optB88-vdW on rev-vdW-DF2 geometries gives an ordered monolayer of the alkyne C6H10 (R-C≡CH → RCC* + ½ H2, R = butyl) on bare Cu(100) surface (4.51 molecules per nm², 2 per cell) (remark: this kind of calculation missed its lab check; such changes were mostly too negative; noisy by about 0.05 eV) a change in work function after coating (Δφ) of -1.68 eV.